Simulation summary

We ran PBEsol+DMFT on Ta5Cr [P-3m1] and found that its calculated band gap Eg is 0.00 eV.
When InGa4P3As2 [R3m] (+0.5% uniaxial strain along [11-20]) is calculated with r2SCAN, the elastic strain energy is 0.211 meV per atom and the uniaxial normal stress (compression negative) is 0.605 GPa.
When In2SeBr4 [I4/mmm] is calculated with rev-vdW-DF2, the atomic volume is 34.5 Å3/atom.
When FeTaF6 [Fm-3m] (-1% uniaxial strain along [001]) is calculated with r2SCAN+rVV10, the average DOS within approximately ±0.2 eV of the Fermi level is 0.394 states/eV per atom, the spin polarization near EF is -100 %, the largest atomic spin magnetic moment is 3.416 μ_B, the elastic strain energy is -17.42 meV per atom and the uniaxial normal stress (compression negative) is -0.960 GPa.
We ran r2SCAN on W2Ta [Cmmm] and found that its density is 18.44 g/cm³, its average nearest-neighbour interatomic distance is 2.759 angstrom, its lattice parameter along the a axis is 4.538 angstrom, its b-axis length is 13.59 angstrom, its lattice constant c is 3.203 angstrom and its ⟨d⟩ from the Ta site to its 8 NNs is 2.783 angstrom.
When MgZnYSi2 [Pmmm] is calculated with r2SCAN-L, the average DOS within approximately ±0.4 eV of the Fermi level is 0.312 states/eV per atom.
We ran evGW0@r2SCAN on SnHgS2 [P3m1] and found that its calculated band gap Eg is 1.22 eV.
We ran rSCAN on ZrHfN2 [Pmmn] and found that its calculated band gap Eg is 0.00 eV.